First-principles data

Formula  Space group  Method  Shear modulus [GPa]  Young's modulus [GPa]
Fe2Co2NiAl  P-3m1  r²SCAN  99  252